formula, space group, system, method, remark, result
(0 1 0) α-P4Ru surface, -, 11.6 Å slab, HSEsol, doubtful: it includes the strain energy of another functional's geometry, surface energy γ 2.17 J m⁻²
NiO10Se2V2, "P-1, #2", -, r2SCAN, -, maximum spin magnetic moment on a single atom 1.659 μ_B
Pd6SiSn2, -, "slab model of the (10-10) surface, ≈12-Å-thick layer with the outermost Pd substituted by Ni, indices in the ordered crystal's lattice basis", PBEsol, -, nearest-neighbor distance averaged over all atoms 2.494 Å; thickness t measured between outermost atomic centres 10.12 Å; shortest interatomic distance between a substituted site and the remainder of the film 2.365 Å
GeSe2Sn, "Cm, #8", "neutral germanium-on-selenium antisite (Ge(Se)) (site 1 of 8), 48 atoms per supercell", PBEsol, -, "avg. 1NN radial relaxation around the defect (+ outward, − inward) -0.137 Å; largest displacement of a host atom 0.186 Å"
BPt2, "P6_3/mmc, #194", "iridium substituting for platinum (Ir(Pt)), 1 out of 16", BLYP, -, DOS within ~0.4 eV of EF 0.504 states/eV per atom
(1 0 0) GaInNSb surface, "Pmn2_1, #31", 7.6 Å slab, PBEsol, -, CBM depth below vacuum 4.07 eV
In4GaP4Sb, Imm2, "(010) surface, 4.2 Å film", HISS+SOC, doubtful: it includes the strain energy of another functional's geometry, surface energy γ 0.54 J m⁻²
(1 1 0) inverse Heusler CoFe2Si surface, "F-43m, #216", 5.9 Å slab, HISS, -, calculated Eg 0.00 eV
(0 1 0) HgO3Zn2 surface, "Fdd2, #43", 5.1 Å slab, r2SCAN+SOC, -, valence band maximum below the vacuum level 5.90 eV
Si2Ti, "P3_212, #153", "lead substituting for titanium (Pb(Ti)), 1 out of 9", PBEsol, -, substitution energy 5.01 eV
CoLiO4P, "C2/c, #15", "neutral lithium-on-phosphorus antisite (Li(P)), 42 atoms per supercell", WC, -, total spin moment per cell 21.98 μ_B; maximum spin magnetic moment on a single atom 2.803 μ_B
Ni3Si4Ti, "Pm, #6", "neutral silicon vacancy (V(Si)) (site 2 of 4), pure-element reservoirs, 32-atom supercell", r2SCAN, -, formation energy 0.51 eV
(0 0 1) CaLa4N4 surface, "I4/m, #87", 5.3 Å slab, SG4, -, DOS within ~0.2 eV of EF 0.456 states/eV per atom
AlGaInO6Sc, "R3, #146", -, MS0, -, CBM effective mass 0.34 m0
HfNb2VC4, I4/mmm, "(100) surface, 8.9 Å film", optPBE-vdW, -, DOS within ~0.2 eV of EF 0.322 states/eV per atom
(1 0 0) Au5MgSr surface, "I-4m2, #119", 14.3 Å slab, HSE12, -, calculated Eg 0.00 eV